The $\mathrm{O_{N}}$-$\mathrm{B_{N}}$ complex in h-BN in #194 (at the measured lattice, charge 0, spin 1/2, about C1 symmetry, nucleus: N with 3 B at 1.44 to 1.45 Å, 3.27 Å from the atom with the most spin, the higher in isotropic coupling's size of 2 such) was studied in DFT-HSE06, where its isotropic ¹⁴N hyperfine coupling a equals 4.08 MHz, its axial ¹⁴N hyperfine coupling b (A∥ = a + 2b) equals 1.03 MHz, its quadrupole coupling eQVzz/h of ¹⁴N equals -0.11 MHz, its field-gradient asymmetry η equals 0.29, its net spin on the atom (in its Voronoi cell) equals 0.021 electrons and its net s spin on the atom (in its PAW sphere) equals 0.002 electrons.
The $\mathrm{Si_{Ga}}$-$\mathrm{Li_{Ga}}$ complex in wurtzite GaN in #186 (charge 0, spin 1/2, about Cs symmetry, nucleus: N with 3 Ga at 1.94 Å, with the most spin) was studied in DFT-HSE06, where its isotropic ¹⁴N hyperfine coupling a equals 29.4 MHz, its axial ¹⁴N hyperfine coupling b (A∥ = a + 2b) equals 36.6 MHz, its quadrupole coupling eQVzz/h of ¹⁴N equals 4.39 MHz, its field-gradient asymmetry η equals 0.01, its net spin on the atom (in its Voronoi cell) equals 0.794 electrons and its net s spin on the atom (in its PAW sphere) equals 0.021 electrons.
Within DFT-HSE06, B on Al's site next to interstitial H in wurtzite AlN in P63mc (charge 0, spin 1/2, about Cs symmetry, nucleus: N with 1 B at 1.60 Å and 3 Al at 1.92 to 1.93 Å, 1.6 Å from the atom with the most spin, mean of 2 alike) (remark: this charge is never the stable one) is found to have an isotropic ¹⁴N hyperfine coupling a of 8.73 MHz, an axial ¹⁴N hyperfine coupling b (A∥ = a + 2b) of 2.45 MHz, a quadrupole coupling eQVzz/h of ¹⁴N of 1.53 MHz, a field-gradient asymmetry η of 0.15, a net spin on the atom (in its Voronoi cell) of 0.048 electrons and a net s spin on the atom (in its PAW sphere) of 0.003 electrons.
The $\mathrm{Rh_{i}}$ defect in beta-Si$_{3}$N$_{4}$ in #176 (charge +1, spin 1, about S6 symmetry, nucleus: N with 3 Si at 1.76 Å and 1 Rh at 2.46 Å, 2.46 Å from the atom with the most spin, mean of 6 alike) was studied in DFT-HSE06, where its isotropic ¹⁴N hyperfine coupling a equals 7.03 MHz, its axial ¹⁴N hyperfine coupling b (A∥ = a + 2b) equals 1.83 MHz, its quadrupole coupling eQVzz/h of ¹⁴N equals -1.40 MHz, its field-gradient asymmetry η equals 0.14, its net spin on the atom (in its Voronoi cell) equals 0.059 electrons and its net s spin on the atom (in its PAW sphere) equals 0.005 electrons.